Computed values

clean (0001) facet of α-Al₂O₃, ligand transfer O* + MoF6 → O-MoF5* + F*, which hands F to a top Al atom (originally bonded to 3 O), 1.37 nm² cell
functional: r2SCAN+rVV10
fluorine-aluminum distance in the transition-state geometry, for the bond that forms: 1.68 Å
molybdenum-oxygen distance in the transition-state geometry, for the bond that forms: 4.19 Å
r(Mo-F) at the TS, bond broken: 2.81 Å
lower bound on the magnitude of the transition-state imaginary frequency: 64 1/cm